DFT results

Crystal, Symmetry, Functional, Compression modulus [GPa]
hafnium zirconium titanium nitride HfZrTi2N4, I4/mmm, SevenNet-l3i5 (machine-learned potential), 272